DFT results

[r2SCAN] La2Ni2Ga (100) surface (space group C2/c), 13.6 Å thick film: average nearest-neighbor distance = 2.578 Å, film thickness (nucleus to nucleus) = 12.25 Å, minimum interatomic distance = 2.406 Å
[r2SCAN] InGa3N3As (010) surface (space group Cm), 5.2 Å thick film: average nearest-neighbor distance = 1.994 Å, film thickness (nucleus to nucleus) = 4.665 Å, minimum interatomic distance = 1.861 Å
[r2SCAN] Ti3Ru2Au (110) surface (space group P4/mmm), 8.6 Å thick film: average nearest-neighbor distance = 2.591 Å, film thickness (nucleus to nucleus) = 6.644 Å, minimum interatomic distance = 2.466 Å
[PBEsol] Nb4CuGaC2 (11-20) surface (space group P-6m2), 7.8 Å thick film: average nearest-neighbor distance = 2.248 Å, film thickness (nucleus to nucleus) = 6.249 Å, minimum interatomic distance = 2.075 Å